DFT results

amorphous HfO$_2$ with 6.7 F/nm², reaction Hf* + 4 F* + 4 HBr(g) → Hf vacancy + HfBr4(g) + 4 HF(g) at a top Hf atom (originally bonded to 5 F and 1 O), surface unit cell of 1.19 nm² by RPBE//r2SCAN+rVV10 (remark: r2SCAN+rVV10 missed its lab check on which materials etch; one patch of a glass that a learned potential made; the surface is metastable, as it has a lower form) => ΔE$_{overall}$ per atom removed 2.45 eV
otherwise Br-covered Si(001)-2×1, reaction BH3(g) → BH2* + H* (dissociative adsorption) at the two atoms of one dimer (bare Si and bare Si), 2.36 nm² cell by r2SCAN+rVV10 => change in the product's energy relative to the separated reactants on including ZPE 0.07 eV
Σ27 (552)[1-10] symmetric tilt grain boundary in fcc Rh by PBEsol + Landauer transport (remark: the same calculation in r2SCAN missed its lab check) => specific resistance (resistance × area) 0.440 fΩ m², electron reflection coefficient R (mean) 49.9 %, ballistic Landauer conductance per unit area 1.134 ×10¹⁵ S/m²
H interstitial at the (114)[1$\bar{1}$0] symmetric tilt GB in C11b MoSi$_2$, preferred interstitial site, areal solute density 1/0.81 nm⁻² by r2SCAN meta-GGA (remark: not checked against measurements) => segregation energy, E$_{seg}$, with the solute at an interstitial site in bulk MoSi$_2$ as reference (negative for attraction) -0.89 eV
reaction SiN(CH3)2* → N(CH3)2* + Si* on Si-terminated tetragonal WSi2(112) by harmonic transition-state theory on RPBE//rev-vdW-DF2 (remark: no saddle, as the path falls straight to the products) => log10 of the site-normalized backward rate constant in s⁻¹ at unit coverages, 300 °C 6.0
free-standing TiO$_2$(001) (α-PbO$_2$-type parent phase, Pbcn, No. 60, thickness of 4 cation layers), indices based on a 4.5 × 5.5 × 4.9 Å unit cell, bare surfaces by r2SCAN+rVV10 (remark: the same calculation in HSE06 missed its lab check; the k-mesh can miss a band edge) => ionisation energy from the bulk band edge (mean of both faces) 7.47 eV
CH$_3$ overlayer on Cu(111), 0.9 nm² surface supercell by optB88-vdW//rev-vdW-DF2 => mean adsorption energy (per adsorbate, negative for favorable adsorption) at a surface density of 8.9 nm⁻² -1.47 eV, mean adsorption energy (per adsorbate, negative for favorable adsorption) at a surface density of 10.0 nm⁻² -1.39 eV
otherwise H-covered 4H-SiC(0001) with bilayer steps, reaction F* + H* → HF(g) (recombinative desorption) at two neighbouring atoms of a step's edge (C-F and C-H), 2.62 nm² cell by HSE06-D3(BJ)//r2SCAN+rVV10 (remark: r2SCAN+rVV10 missed its lab check on barriers; a higher saddle may lie on the way; a spin crossing wasn't calculated; other bonds change too; the surface rearranged as it relaxed) => reaction barrier 3.58 eV